dipolar dissociation (DD) channel e⁻ + WF2Cl4 → Cl⁻ + [WF2Cl3]⁺ + e⁻ (gas phase) / PBE0-D3(BJ)//ωB97X-D3(BJ) (remark: not checked against measurements) / minimum energy thermochemically required for the reaction at 0 K: 7.54 eV
gas-phase electron-impact dissociative ionization RuO2Cl2 + e⁻ → Cl⁺ + RuO2Cl + 2e⁻ / PBE0-D3(BJ)//ωB97X-D3(BJ) (remark: not checked against measurements) / minimum energy thermochemically required for the reaction at 0 K: 15.34 eV
dissociative attachment process e + SbFCl2 → Cl + SbFCl⁻ in the gas phase / r2SCAN-D4//ωB97X-D3(BJ) (remark: not checked against measurements; a ground state's spin is unsure) / minimum energy thermochemically required for the reaction at 0 K: 2.01 eV
Pt(CO)(NH3)⁻ formation through loss of neutral CO in DEA to gaseous Pt(CO)2(NH3) / B2GP-PLYP-D3(BJ)//ωB97X-D3(BJ) (remark: not checked against measurements) / minimum energy thermochemically required for the reaction at 0 K: 0.25 eV
the gas-phase dissociative ionization e⁻ + MoMeF3 → MoF3 + CH3⁺ + 2 e⁻ / ωB97M-V//ωB97X-D3(BJ) (remark: not checked against measurements) / minimum energy thermochemically required for the reaction at 0 K: 11.99 eV
the gas-phase dissociative electron attachment e⁻ + Ag(dmae) → Ag⁻ + dmae, dmae: 2-dimethylaminoethoxo / B2GP-PLYP-D3(BJ)//ωB97X-D3(BJ) (remark: not checked against measurements) / minimum energy thermochemically required for the reaction at 0 K: 1.14 eV
gas-phase dissociative electron attachment e⁻ + GeMe(OMe)3 → Ge(OMe)3⁻ + CH3 / r2SCAN-D4//ωB97X-D3(BJ) (remark: not checked against measurements) / minimum energy thermochemically required for the reaction at 0 K: 0.69 eV
gas-phase dissociative electron attachment e⁻ + Mg(OH)(OtBu) → Mg(OH) + OtBu⁻ / B2GP-PLYP-D3(BJ)//ωB97X-D3(BJ) (remark: not checked against measurements) / minimum energy thermochemically required for the reaction at 0 K: 2.34 eV